Relaxed structures from a DFT study of Fe on Al's site at the Al core of the 90° Shockley partial in AlAs (F-43m)

They can include metastable forms and reference structures, such as a clean host or a free molecule. Learned potentials proposed many of the starting structures, and made any amorphous part.

The defect in the dipole's cell (Al287As288Fe, charge -1, net moment 6 μB), relaxed in r2SCAN:
576
Lattice="19.6482 -19.728 0.0167 22.0094 19.728 -0.0284 0 0 16.0645" pbc="T T T"
As 20.482 -16.857 0.015
As 15.69 -13.562 0.024
Al 18.013 -12.739 0.019
As 10.993 -10.285 0.03
As 17.979 -10.271 0.016
Al 20.301 -9.454 0.009
As 20.332 -6.989 0.011
Al 22.653 -6.165 0.001
Al 29.516 -6.232 0.009
Al 8.617 -6.145 0.021
Al 15.701 -6.144 0.005
As 8.54 -3.683 0.021
As 22.775 -3.7 -0.003
As 36.261 -3.744 0.026
Al 3.84 -2.87 0.02
Al 18.183 -2.865 0.002
As 3.585 -0.409 0.002
As 38.268 -0.419 -0.009
Al 1.214 0.419 0.005
Al 8.038 0.423 -0.004
Al 35.912 0.357 0.018
As 35.491 2.824 0.029
As 21.186 2.877 -0.004
As 14.421 3.043 0.009
Al 37.808 3.696 0.01
Al 16.703 3.786 0.018
As 30.659 6.097 0.026
As 16.766 6.225 0.014
As 23.636 6.169 -0.003
Al 33.001 6.947 0.015
Al 12.174 7.03 0.003
Al 19.063 7.026 0.006
Al 25.972 6.977 0
As 26.003 9.444 0.001
As 12.162 9.458 -0.007
As 19.073 9.475 0.01
Al 14.466 10.258 0.024
Al 21.376 10.295 0.002
Al 28.332 10.263 0.01
As 28.306 12.733 -0.001
As 21.333 12.752 0.004
Al 16.714 13.541 0.01
Al 23.641 13.57 -0.001
As 23.539 16.031 -0.005
Al 18.879 16.852 0.001
Al 31.851 -3.004 0.139
Al 30.659 3.606 0.062
As 14.429 12.696 0.055
Al 13.972 0.653 0.305
As 32.239 -0.633 0.483
Al 11.669 0.615 1.464
As 12.27 -3.604 1.889
As 28.768 -0.475 1.92
Al 24.353 0.42 1.924
As 17.005 -16.847 2.034
Al 19.313 -16.023 2.024
As 19.19 -13.561 2.022
As 26.082 -13.524 1.987
Al 14.483 -12.773 2.032
Al 21.499 -12.744 2.011
As 14.475 -10.281 2.02
As 21.454 -10.282 2.014
As 28.343 -10.262 1.998
Al 23.761 -9.459 2.005
Al 30.657 -9.496 2.013
Al 9.832 -9.422 2.039
Al 16.81 -9.449 2.025
As 30.646 -7.071 2.005
As 16.843 -6.973 2.027
As 23.778 -7.001 2.008
As 9.844 -6.926 2.027
Al 19.182 -6.159 2.019
Al 26.086 -6.185 1.999
Al 12.193 -6.086 1.969
As 5.051 -3.68 2.035
As 19.305 -3.692 2.022
As 26.168 -3.726 1.991
Al 21.651 -2.862 2.001
Al 28.479 -2.933 1.984
Al 35.146 -2.905 2.049
Al 14.697 -2.821 2.006
As 34.755 -0.505 1.972
As 21.987 -0.41 1.985
Al 4.698 0.419 2.035
Al 17.534 0.42 2.048
Al 39.368 0.423 1.996
As 4.254 2.862 1.999
As 10.99 2.948 1.958
As 17.774 2.879 2.02
As 24.69 2.87 1.984
Al 34.224 3.547 2.04
Al 20.077 3.716 2.014
Al 27.069 3.66 1.986
Al 6.505 3.761 1.961
Al 13.252 3.82 1.997
As 27.145 6.135 2
As 34.159 6.06 2.017
As 20.183 6.175 2.014
As 13.31 6.252 2.017
Al 29.495 6.942 2.037
Al 8.722 7.032 1.968
Al 15.616 7.017 2.02
Al 22.496 7.002 2.009
As 29.517 9.432 2.018
As 15.618 9.456 2.026
As 22.527 9.464 2.012
Al 17.913 10.284 2.018
Al 24.845 10.285 2.01
As 17.867 12.734 2.021
As 24.818 12.75 2.009
Al 20.159 13.566 2.012
Al 27.139 13.582 2.01
As 20.047 16.02 2.007
Al 22.336 16.853 1.996
As 22.061 19.312 1.964
Al 32.933 -6.251 2.097
Al 7.374 -2.805 2.054
As 15.264 -0.422 2.094
As 7.079 -0.348 2.113
As 31.776 2.755 2.112
As 32.894 -3.823 2.176
Al 31.052 0.369 2.313
As 11.832 -0.416 3.723
Al 11.197 -2.782 3.946
Al 27.669 0.398 3.893
As 20.461 -16.856 4.036
Al 22.756 -16.028 4.025
As 15.696 -13.561 4.037
As 22.642 -13.572 4.022
Al 18.018 -12.739 4.031
Al 24.935 -12.742 4.012
As 10.995 -10.293 4.04
As 17.981 -10.272 4.031
As 24.888 -10.293 4.015
Al 20.303 -9.456 4.024
Al 27.187 -9.482 4.007
Al 13.318 -9.418 4.027
As 20.329 -6.992 4.025
As 27.179 -7.048 4.008
As 13.337 -6.926 4.01
Al 29.496 -6.324 4.007
Al 22.648 -6.169 4.016
Al 15.69 -6.126 4.041
Al 8.686 -6.031 4.036
As 29.485 -3.913 3.973
As 22.757 -3.706 4.013
As 8.72 -3.511 4.035
Al 3.799 -2.881 4.026
Al 18.172 -2.851 4.036
Al 25.078 -2.882 3.996
As 3.471 -0.427 3.985
As 25.353 -0.426 3.981
As 38.256 -0.411 4.005
Al 1.147 0.417 4.004
Al 20.896 0.423 4.033
Al 35.883 0.391 3.955
As 28.21 2.824 4.018
As 35.496 2.847 4.036
As 14.338 2.872 3.982
As 21.207 2.876 4.017
As 7.578 3.017 3.991
Al 16.633 3.704 4.018
Al 23.542 3.705 4
Al 37.818 3.698 4.012
Al 9.869 3.81 3.965
As 9.868 6.249 3.967
As 16.729 6.162 4.024
As 23.652 6.17 4.01
Al 33 6.938 4.024
Al 12.166 7.038 4.015
Al 19.032 6.991 4.019
Al 25.987 6.987 4.008
As 19.054 9.447 4.022
As 12.157 9.469 4.015
As 26.026 9.462 4.012
Al 14.469 10.242 4.037
Al 21.358 10.277 4.019
Al 28.359 10.301 4.019
As 21.316 12.735 4.019
As 28.364 12.791 4.011
Al 16.72 13.544 4.036
Al 23.622 13.556 4.013
As 23.506 16.014 4.007
Al 18.89 16.86 4.017
As 15.791 -3.655 4.058
As 36.278 -3.738 4.058
As 18.551 -0.406 4.101
Al 14.107 0.402 4.078
Al 30.638 3.6 4.109
As 30.653 6.091 4.064
As 14.446 12.672 4.063
Al 31.711 -3.036 4.181
Al 8.068 0.619 4.213
As 31.194 -0.617 4.638
Al 10.37 0.623 5.348
As 28.899 -0.627 5.739
As 10.994 2.945 5.936
As 19.182 -13.564 6.044
As 26.074 -13.527 6.036
Al 14.521 -12.731 6.047
Al 21.493 -12.748 6.037
As 14.492 -10.252 6.037
As 21.448 -10.287 6.035
As 28.34 -10.263 6.015
Al 23.756 -9.468 6.028
Al 30.65 -9.481 6.035
Al 9.832 -9.43 6.045
Al 16.824 -9.438 6.041
As 30.639 -7.052 6.036
As 16.853 -6.969 6.044
As 23.768 -7.012 6.026
As 9.841 -6.934 6.038
Al 19.19 -6.158 6.038
Al 26.078 -6.211 6.019
Al 12.184 -6.079 6.034
As 26.144 -3.761 6.006
As 5.011 -3.718 6.024
As 19.309 -3.696 6.043
As 12.243 -3.59 6.038
Al 28.462 -3.04 5.972
Al 21.652 -2.868 6.028
Al 7.319 -2.829 6.012
As 6.754 -0.427 6.016
As 34.855 -0.439 5.991
Al 4.487 0.407 6.034
Al 24.306 0.433 6.009
Al 39.367 0.424 6.017
As 4.23 2.868 6.023
As 17.743 2.87 6.032
As 24.67 2.879 6.018
Al 13.276 3.744 5.989
Al 20.06 3.7 6.021
Al 27.037 3.688 6.005
Al 6.493 3.755 6.02
As 34.209 6.148 6.035
As 13.301 6.193 6.006
As 20.173 6.162 6.025
As 27.134 6.154 6.022
Al 8.718 7.028 5.978
Al 15.601 6.996 6.029
Al 22.489 6.988 6.017
As 15.611 9.44 6.044
As 22.518 9.449 6.023
As 29.513 9.443 6.032
Al 17.908 10.269 6.031
Al 24.838 10.266 6.02
As 17.868 12.717 6.038
As 24.801 12.728 6.017
Al 20.156 13.563 6.028
Al 27.119 13.554 6.01
As 20.046 16.019 6.027
Al 22.332 16.853 6.017
As 22.069 19.316 6.006
As 16.988 -16.848 6.058
Al 19.3 -16.026 6.05
Al 32.942 -6.267 6.081
As 32.898 -3.84 6.133
Al 35.12 -2.898 6.053
Al 14.648 -2.796 6.084
As 21.975 -0.416 6.052
Al 17.356 0.426 6.1
As 31.957 2.833 6.12
Al 34.305 3.675 6.058
Al 29.485 6.959 6.053
As 14.973 -0.348 6.232
Al 32.558 0.429 6.359
As 10.196 -0.426 7.605
Al 10.828 -2.796 7.936
As 25.529 -0.422 7.939
Al 27.934 0.401 7.87
Al 9.883 3.798 7.925
As 22.65 -13.57 8.047
Al 24.942 -12.727 8.046
As 24.901 -10.277 8.04
Al 20.302 -9.454 8.045
Al 27.204 -9.465 8.028
As 20.332 -6.989 8.046
As 27.209 -7.019 8.029
As 13.349 -6.943 8.037
Al 8.608 -6.156 8.043
Al 22.653 -6.166 8.037
Al 29.516 -6.232 8.04
As 29.554 -3.791 8.018
As 8.519 -3.698 8.028
As 22.775 -3.702 8.032
Al 3.812 -2.883 8.039
Al 25.102 -2.868 8.011
As 38.271 -0.419 8.028
Al 7.922 0.384 7.974
Al 20.831 0.423 8.048
As 28.249 2.844 7.984
As 7.651 2.859 7.983
As 21.177 2.872 8.038
As 14.401 3.008 8.025
Al 23.518 3.704 8.025
Al 37.808 3.695 8.046
Al 16.684 3.766 8.039
As 9.862 6.233 7.977
As 16.753 6.207 8.039
As 23.632 6.164 8.031
Al 33.002 6.946 8.045
Al 12.167 7.013 8.003
Al 19.051 7.014 8.034
Al 25.968 6.971 8.033
As 12.159 9.445 8.013
As 25.999 9.437 8.033
As 19.064 9.464 8.04
Al 14.462 10.251 8.049
Al 21.367 10.284 8.032
Al 28.328 10.255 8.04
As 21.322 12.741 8.035
As 28.297 12.723 8.025
Al 16.711 13.537 8.041
Al 23.628 13.558 8.026
As 23.516 16.016 8.022
Al 18.876 16.85 8.034
As 20.467 -16.857 8.062
Al 22.762 -16.03 8.055
As 15.691 -13.563 8.06
Al 18.013 -12.74 8.055
As 10.993 -10.287 8.058
As 17.979 -10.272 8.051
Al 13.32 -9.429 8.05
Al 15.698 -6.137 8.057
As 15.807 -3.669 8.074
As 36.259 -3.747 8.058
Al 18.174 -2.864 8.058
As 3.485 -0.429 8.092
As 18.482 -0.414 8.098
Al 1.15 0.414 8.068
Al 35.914 0.356 8.051
As 35.491 2.823 8.063
Al 30.66 3.605 8.093
As 30.66 6.096 8.057
As 14.427 12.69 8.084
Al 31.852 -3.004 8.17
Al 13.923 0.621 8.309
As 32.244 -0.634 8.512
Al 11.547 0.661 9.301
As 12.194 -3.531 9.948
As 28.775 -0.478 9.949
As 10.997 2.994 9.92
As 26.102 -13.572 10.037
As 21.455 -10.284 10.05
As 28.346 -10.278 10.031
Al 23.762 -9.459 10.046
Al 30.659 -9.504 10.036
As 30.646 -7.078 10.033
As 23.781 -7.002 10.043
Al 26.089 -6.188 10.033
Al 12.167 -6.044 10.013
As 26.173 -3.73 10.022
Al 21.652 -2.866 10.038
Al 28.483 -2.935 10.015
As 34.757 -0.507 10.005
As 21.987 -0.414 10.027
Al 24.353 0.418 9.959
Al 39.354 0.419 10.047
As 4.284 2.862 10.04
As 24.688 2.868 10.019
Al 6.567 3.699 10.004
Al 20.052 3.705 10.049
Al 27.068 3.657 10.019
Al 13.253 3.855 9.988
As 27.143 6.131 10.033
As 34.158 6.06 10.049
As 20.168 6.165 10.045
As 13.307 6.276 10.032
Al 8.733 7.013 9.996
Al 15.618 7.023 10.043
Al 22.483 6.993 10.04
As 29.514 9.426 10.049
As 22.516 9.454 10.042
Al 17.913 10.284 10.048
Al 24.835 10.272 10.04
As 24.802 12.736 10.038
Al 20.157 13.563 10.044
Al 27.121 13.558 10.033
As 20.043 16.016 10.041
Al 22.331 16.848 10.031
As 22.041 19.305 10.037
As 17.001 -16.849 10.074
Al 19.308 -16.024 10.068
As 19.188 -13.562 10.059
Al 14.481 -12.775 10.067
Al 21.496 -12.744 10.053
As 14.475 -10.284 10.059
Al 16.809 -9.452 10.06
Al 9.831 -9.431 10.066
As 16.845 -6.978 10.067
As 9.835 -6.937 10.051
Al 32.933 -6.254 10.127
Al 19.184 -6.164 10.056
As 5.014 -3.706 10.053
As 19.308 -3.699 10.063
Al 7.333 -2.865 10.053
Al 35.147 -2.907 10.082
Al 14.636 -2.807 10.067
As 7.042 -0.407 10.107
Al 4.662 0.414 10.076
Al 17.394 0.422 10.136
As 31.777 2.754 10.144
As 17.736 2.872 10.057
Al 34.223 3.547 10.072
Al 29.494 6.937 10.068
As 15.618 9.46 10.055
As 17.865 12.733 10.053
As 32.893 -3.826 10.207
As 15.043 -0.379 10.249
Al 31.058 0.368 10.344
As 10.914 -0.297 11.615
Al 27.678 0.397 11.922
Al 24.951 -12.758 12.045
As 24.896 -10.306 12.048
Al 27.194 -9.493 12.04
As 27.182 -7.056 12.04
As 13.326 -6.912 12.034
Al 29.499 -6.329 12.038
Al 22.651 -6.169 12.048
As 29.487 -3.917 12.004
As 22.765 -3.71 12.043
Al 25.085 -2.884 12.027
Al 10.977 -2.777 11.971
As 25.366 -0.429 12.007
Al 35.875 0.391 11.993
Al 8.293 0.489 12.041
As 28.212 2.823 12.049
As 7.718 2.893 12.02
As 21.193 2.872 12.047
As 14.289 2.963 12.026
Al 23.533 3.7 12.031
Al 37.813 3.696 12.048
Al 9.955 3.803 11.978
As 9.889 6.238 12.003
As 23.643 6.163 12.041
Al 25.978 6.976 12.039
Al 12.178 7.053 12.044
As 26.012 9.448 12.044
As 12.159 9.479 12.044
As 28.329 12.756 12.041
Al 23.624 13.555 12.046
As 23.512 16.014 12.04
As 20.481 -16.856 12.071
Al 22.78 -16.033 12.06
As 15.693 -13.565 12.07
As 22.652 -13.576 12.057
Al 18.015 -12.743 12.065
As 10.991 -10.293 12.072
As 17.982 -10.277 12.062
Al 20.303 -9.46 12.057
Al 13.311 -9.411 12.055
As 20.334 -6.998 12.056
Al 8.649 -6.11 12.063
Al 15.685 -6.126 12.072
As 15.774 -3.655 12.087
As 36.278 -3.738 12.092
As 8.613 -3.621 12.053
Al 3.807 -2.889 12.062
Al 18.16 -2.857 12.068
As 3.506 -0.433 12.051
As 18.514 -0.41 12.127
As 38.244 -0.414 12.05
Al 1.168 0.417 12.056
Al 20.873 0.421 12.059
As 35.491 2.846 12.07
Al 30.639 3.6 12.141
Al 16.622 3.72 12.053
As 30.652 6.091 12.097
As 16.721 6.175 12.057
Al 32.999 6.938 12.057
Al 19.029 6.994 12.052
As 19.053 9.45 12.055
Al 14.473 10.247 12.068
Al 21.358 10.278 12.051
Al 28.343 10.275 12.051
As 14.447 12.675 12.095
As 21.317 12.736 12.052
Al 16.721 13.545 12.069
Al 18.89 16.86 12.053
Al 31.712 -3.038 12.213
Al 13.823 0.556 12.207
As 31.196 -0.619 12.669
As 28.901 -0.628 13.771
Fe 11.181 0.63 13.787
As 26.106 -13.567 14.049
As 28.348 -10.274 14.049
Al 26.08 -6.212 14.049
Al 12.167 -6.056 14.047
As 26.146 -3.762 14.037
As 12.188 -3.547 14.022
Al 28.465 -3.042 14.004
As 7.031 -0.398 13.988
As 34.848 -0.44 14.027
Al 4.666 0.415 14.02
Al 24.317 0.433 14.028
As 4.291 2.864 14.041
As 24.672 2.879 14.045
As 11.031 3.009 14.016
Al 6.572 3.705 14.037
Al 27.038 3.687 14.035
Al 8.738 7.015 14.019
Al 22.488 6.99 14.05
Al 27.127 13.559 14.05
As 22.078 19.316 14.043
As 16.993 -16.847 14.088
Al 19.306 -16.027 14.078
As 19.184 -13.565 14.074
Al 14.518 -12.732 14.077
Al 21.494 -12.749 14.065
As 14.491 -10.255 14.06
As 21.449 -10.288 14.065
Al 23.756 -9.466 14.052
Al 30.655 -9.483 14.072
Al 9.831 -9.434 14.082
Al 16.823 -9.444 14.069
As 30.639 -7.053 14.07
As 16.858 -6.978 14.064
As 23.77 -7.011 14.055
As 9.834 -6.94 14.074
Al 32.943 -6.267 14.115
Al 19.193 -6.165 14.063
As 5.025 -3.704 14.066
As 19.317 -3.705 14.06
Al 7.344 -2.854 14.061
Al 21.657 -2.87 14.053
Al 35.118 -2.898 14.087
Al 14.608 -2.795 14.096
As 21.991 -0.42 14.056
Al 17.313 0.439 14.106
Al 39.372 0.425 14.051
As 17.728 2.879 14.062
Al 20.054 3.702 14.051
Al 34.301 3.676 14.091
Al 13.296 3.839 14.068
As 34.205 6.149 14.068
As 20.17 6.165 14.057
As 27.133 6.153 14.054
As 13.314 6.265 14.055
Al 15.622 7.026 14.071
Al 29.484 6.957 14.086
As 29.51 9.44 14.066
As 15.62 9.464 14.079
As 22.52 9.453 14.056
Al 17.918 10.282 14.066
Al 24.84 10.27 14.054
As 17.874 12.728 14.072
As 24.807 12.736 14.052
Al 20.164 13.569 14.063
As 20.055 16.025 14.061
Al 22.344 16.856 14.053
As 32.897 -3.84 14.167
As 14.878 -0.33 14.236
As 31.955 2.833 14.153
Al 32.553 0.429 14.394
As 10.321 -0.432 15.806
Al 27.934 0.401 15.901
Al 24.946 -12.726 16.045
As 13.351 -6.948 16.037
Al 25.102 -2.866 16.041
Al 10.866 -2.82 16.013
As 25.528 -0.421 15.967
Al 20.862 0.426 16.044
As 28.249 2.844 16.016
Al 9.912 3.802 16.035
As 9.874 6.237 16.031
Al 22.778 -16.035 16.066
As 22.657 -13.573 16.066
As 24.903 -10.275 16.057
Al 27.205 -9.462 16.055
Al 13.321 -9.432 16.069
As 27.208 -7.017 16.06
As 29.553 -3.79 16.052
As 15.817 -3.679 16.058
As 18.529 -0.418 16.055
As 7.673 2.879 16.051
Al 23.525 3.709 16.052
